- amorphous In-Ga oxide (In:Ga = 1:5), O atom (bonded to 3 Ga; 3.05 Å from the defect) (the higher in coupling of 2 such) at an O vacancy (charge 0; the missing O was bonded to 3 Ga; nearest metals Ga at 1.5 Å, Ga at 1.6 Å, Ga at 2.3 Å, In at 3.1 Å and Ga at 3.4 Å): r²SCAN (remark: such values missed their lab check; a learned potential made the glass) quadrupole coupling C_Q of ¹⁷O 7.38 MHz, field-gradient asymmetry η 0.15
- gas-phase dissociative electron attachment e⁻ + W(tBu)F5 → WF5 + tBu⁻: ωB97M-V//ωB97X-D3(BJ) (remark: not checked against measurements) thermochemical threshold energy at 0 K 1.80 eV
- anatase polymorph of TiO2 doped substitutionally with 1 Be (for Ti) and interstitially with 2 H per 16 formula units, lowest-energy configuration found, zero stress, space group P1, axes of the ideal anatase cell with a ≤ b: PBEsol on r2SCAN+rVV10 geometries (remark: not checked against measurements) mean Born effective charge of Ti along a 6.36 e, mean Born effective charge of Ti along b 6.45 e, mean Born effective charge of Ti along c 5.51 e, mean Born effective charge of Be along a 2.36 e, mean Born effective charge of Be along b 2.07 e, mean Born effective charge of Be along c 2.31 e
- amorphous In-Ga-O with In:Ga = 1:2, In atom (neighbours O at 2.07, 2.09, 2.11, 2.18 and 2.44 Å; nearest metal Ga at 3.12 Å; 2.35 Å from the defect) at an O vacancy (charge +1; the missing O was bonded to 2 In and 1 Ga; nearest metals Ga at 1.7 Å, In at 2.0 Å, In at 2.3 Å, Ga at 3.4 Å and Ga at 3.4 Å): LAK on r2SCAN geometries (remark: a learned potential made the glass; this form is never the stable one in HSE06) net s spin on the atom (in its PAW sphere) 0.002 electrons, net p spin on the atom (in its PAW sphere) 0.000 electrons, net d spin on the atom (in its PAW sphere) 0.003 electrons
- β-Si3N4, Al–O complex (Al_Si–O_i), charge 0, spin 1/2, about C1 symmetry, nucleus: O with 1 N at 1.44 Å and 1 Al at 1.99 Å, part of the defect and with the most spin: HSE principal ¹⁷O hyperfine value (smallest in size) 37.4 MHz, principal ¹⁷O hyperfine value (middle in size) 40.1 MHz, principal ¹⁷O hyperfine value (largest in size) -206 MHz, core-polarization part of the isotropic ¹⁷O hyperfine coupling 70.5 MHz
- CH3CHOH(a) → CH3CHO(a) + H(a) on the Rh(111) facet: optB88-vdW//rev-vdW-DF2 (remark: not checked against measurements) reaction energy (each species adsorbed separately) -0.22 eV
- an adlayer of NO on Ir(111), 1.03 nm² cell: optB88-vdW//rev-vdW-DF2 mean adsorption energy per adsorbate (negative if bound) (15.5 per nm²) -1.59 eV
- Ruddlesden-Popper-type Sr4Ti3O10, (001) film at +1% biaxial strain, space group Fmm2, the ideal Ruddlesden-Popper cell's axes a ≤ b, single domain at 0 K and fixed strain: GGA-PBEsol (remark: the same calculation in r2SCAN+rVV10 missed its lab check; functionals disagree on whether it's polar; the cell is polar, so this may be a frozen ferroelectric's response; its symmetry isn't settled) mean static permittivity 180, static permittivity normal to the film 35.1, static permittivity along a 252, static permittivity along b 252, static permittivity along c 35.1